{"compound": "ThNF", "space_group": "P4/nmm", "method": "an optimally tuned hybrid (PBE-based, with a spin-orbit correction)", "calculated lowest direct band gap minus fundamental band gap from the optimally tuned hybrid [eV]": 0.05}